## Au4Y (I4/m)
r²SCAN results
optical absorption per unit volume of a small spherical particle in water between 400 and 700 nm: 18 μm²/μm³
optical absorption per unit volume of a small spherical particle in water between 700 and 1350 nm: 4.5 μm²/μm³

## P3SiSn (Pnma)
r²SCAN results
principal EFG component V_zz at the Sn site: 5.65 ×10²¹ V/m²
asymmetry parameter of the electric field gradient at Sn: 0.57
principal EFG component V_zz at the Si site: 0.74 ×10²¹ V/m²
asymmetry parameter of the electric field gradient at Si: 0.06

## AgY4Zn3 (R-3m)
r²SCAN results
color coordinate L*: 74
a* value: 0.00
CIE b*: 2
chroma (C*_ab): 2

## F4KMn (P21/c)
r²SCAN+U results
elastic stiffness constant C44: 17.7 GPa
elastic stiffness constant C55: 21.3 GPa
elastic stiffness constant C66: 6.3 GPa
elastic stiffness constant C15: 3.9 GPa
elastic stiffness constant C25: 0.7 GPa
elastic stiffness constant C35: -1.9 GPa

## MnRuV2 (P4/mmm)
r²SCAN results
logarithmic derivative of the magnetic moment with respect to volume: 2.96
incompressibility K: 133 GPa

## Cr2Na3PdSe6 (C2/m)
HSE06 results
calculated direct gap E_g^dir: 0.84 eV

## In4Sr (C2/m)
r²SCAN results
reflectivity for light of wavelength 450 nm: 68 %
reflectivity for light of wavelength 550 nm: 62 %
reflectivity for light of wavelength 633 nm: 62 %
reflectivity for light of wavelength 650 nm: 63 %

## Ag3Cs3Sb2 (R-3m)
r²SCAN+rVV10 results
formation enthalpy: -0.42 eV/atom

## CaHf15O31 (P1)
HSE06 results
calculated energy gap including spin-orbit interaction: 4.90 eV

## Br4K2RbTl (P2/m)
r²SCAN+rVV10 shifted to the HSE06 gap results
photon energy hν at the 1 per micron onset of direct absorption: 4.74 eV
calculated absorption onset relative to the band gap: 0.09 eV
photon energy hν at the 10 per micron onset of direct absorption: 5.20 eV
α at 589 nm (direct transitions only): 0.00 per μm
ideal solar cell efficiency for a 0.5 μm thick absorber with direct absorption only: 0.0 %

## Rh5IrS8 (F-43m)
r²SCAN results
interband part of Im ε(ω) at a photon energy of 0.5 eV: 47
interband part of Im ε(ω) at a photon energy of 0.75 eV: 22
interband part of Im ε(ω) at a photon energy of 1 eV: 7.3
interband part of Im ε(ω) at a photon energy of 1.25 eV: 4.6
interband part of Im ε(ω) at a photon energy of 1.5 eV: 6.2
interband part of Im ε(ω) at a photon energy of 2 eV: 19

## Al2BrH6LiO6 layered double hydroxide
r²SCAN+rVV10 shifted to the HSE06 gap results
ordinary refractive index at 589 nm: 1.57
n (E ∥ c, λ = 589 nm): 1.63

## Ga3O7V (R3m)
GW (G₀W₀@r²SCAN) results
calculated bandgap energy: 5.82 eV

## Mg4In5Ga (P-1)
r²SCAN results
K_0: 48 GPa

## CuSnTm (P63/mmc)
r²SCAN results
ρλ along the worst axis: 40.9 ×10⁻¹⁶ Ω m²

## Br3FPdRb2 (Amm2)
r²SCAN+rVV10 results
Rb 4p electron count per atom (filled states): 6.0
barycentre of the filled part of the Rb 4p band referenced to the valence band edge E_v: -9.61 eV
Pd 4d electron count per atom (filled states): 8.8
barycentre of the filled part of the Pd 4d band referenced to the valence band edge E_v: -1.53 eV
Br 4p electron count per atom (filled states): 5.5
barycentre of the filled part of the Br 4p band referenced to the valence band edge E_v: -1.93 eV

## Y6Ge2AsS3 (C2/m)
r²SCAN results
shear modulus: 55.1 GPa
modulus of elasticity in tension: 134 GPa
Poisson's ratio ν: 0.22
ρ_calc: 5.02 g/cm^3
incompressibility K: 79.8 GPa
universal elastic anisotropy index: 0.38

## F6LaNp (Amm2)
r²SCAN+U results
calculated direct gap E_g^dir: 2.65 eV
calculated energy gap including spin-orbit interaction: 2.10 eV

## B2O12Rb3Ta3 (P-62m)
r²SCAN results
electron effective mass m_n* (density of states): 0.63 m_0
conduction-band effective DOS at 300 K: 1.3e+19 cm⁻³
energy difference between the first and second conduction bands: 0.41 eV
effective hole mass: 5.1 m_0
hole density-of-states effective mass: 11 m_0
valence-band effective DOS at 300 K: 9.4e+20 cm⁻³

## AlGa2La8 (Immm)
r²SCAN results
hyperbolic spectral bandwidth Δ(ħω): 0.00 eV
absorptive part ε_2 of the interband dielectric function averaged from 800 to 2500 nm: 53

## F15Hf3In (R-3c)
r²SCAN results
elastic stiffness constant C11: 159 GPa
elastic stiffness constant C12: 59.5 GPa
elastic stiffness constant C13: 80.1 GPa
elastic stiffness constant C33: 203 GPa
elastic stiffness constant C44: 93.3 GPa
elastic stiffness constant C14: 42.9 GPa

## Ca2NiPd3Sn4 (P-4m2)
r²SCAN results
density of states at the Fermi level: 0.47 per eV per atom

## Co2Mn (Cmcm)
r²SCAN results
optical absorption per unit volume of a small spherical particle in water between 400 and 700 nm: 13 μm²/μm³
optical absorption per unit volume of a small spherical particle in water between 700 and 1350 nm: 5.6 μm²/μm³

## GeHf2O8Zr (I-42m)
r²SCAN results
Pugh ratio (K/G): 5.01
longitudinal acoustic velocity: 5.86 km/s
sound velocity v_T (shear mode): 2.33 km/s
v_m: 2.64 km/s
Debye temperature (Θ_D): 355 K
minimum lattice thermal conductivity: 1.2 W m-1 K-1